Calculated properties

According to r2SCAN meta-GGA, a Ga atom (bonded to 5 O; 3.66 Å from the defect) at an O vacancy (charge +2; the missing O was bonded to 1 In, 1 Ga and 1 Zn; nearest metals In at 2.1 Å, Zn at 2.2 Å, Ga at 2.4 Å, Zn at 2.9 Å and Zn at 3.0 Å) in amorphous InGaZnO4 (remark: such values missed their lab check; a learned potential made the glass; the sign means little, as η is near 1) has a NQCC C_Q for Ga-71 of -17.0 MHz and a quadrupolar asymmetry parameter η$_Q$ of 0.90.

At the HSE06 on r2SCAN geometries level, a Ga atom (bonded to 4 O; to 5 O without the defect; 3.80 Å from the defect) at an O vacancy (charge +2; the missing O was bonded to 3 Ga; nearest metals Ga at 2.1 Å, Ga at 2.4 Å, Ga at 3.0 Å, Ga at 3.2 Å and Ga at 3.5 Å) in glassy Ga$_2$O$_3$ (remark: such values missed their lab check; a learned potential made the glass; the structure isn't a minimum in HSE06; includes a lasting rearrangement of the glass) shows a NQCC C_Q for Ga-71 of 24.7 MHz.

According to LAK on r2SCAN geometries, a Ga atom (neighbours O at 1.84, 1.86, 1.97 and 2.06 Å; H at 1.66 Å; nearest metal In at 3.20 Å; 1.66 Å from the defect) at an O vacancy holding one H (charge -1; as H on metal; the missing O was bonded to 1 In, 2 Ga and 1 Zn; nearest metals Ga at 1.8 Å, In at 2.0 Å, In at 2.2 Å, Zn at 2.5 Å and In at 3.2 Å) in amorphous oxide with a metal composition of In:Ga:Zn = 1:2:1 (remark: such values missed their lab check; a learned potential made the glass; the structure isn't a minimum in HSE06; metals trap two of the electrons, and in HSE06 such forms are almost never as stable as charge +1; the sign means little, as η is near 1) has a NQCC C_Q for Ga-71 of 19.4 MHz and a quadrupolar asymmetry parameter η$_Q$ of 0.90.

At the HSE06 on r2SCAN geometries level, a Ga atom (bonded to 4 O; 2.76 Å from the defect) at an O vacancy holding one H (charge -1; as H on metal; the missing O was bonded to 2 Ga and 1 Zn; nearest metals Ga at 1.8 Å, Zn at 2.0 Å, Ga at 2.4 Å, Zn at 2.5 Å and Zn at 3.1 Å) in amorphous In-Ga-Zn oxide (In:Ga:Zn = 1:3:6) (remark: such values missed their lab check; a learned potential made the glass; it may ionize in a larger cell; metals trap two of the electrons, and in HSE06 such forms are almost never as stable as charge +1) shows a NQCC C_Q for Ga-71 of -16.2 MHz.

At the r2SCAN with semicore states level, a Ga atom (bonded to 4 O at 1.82 to 1.88 Å) in amorphous oxide with a metal composition of In:Ga:Zn = 1:3:2 (quenched structure 5, no defects) (remark: such values missed their lab check; a learned potential made the glass) shows a NQCC C_Q for Ga-71 of 8.7 MHz.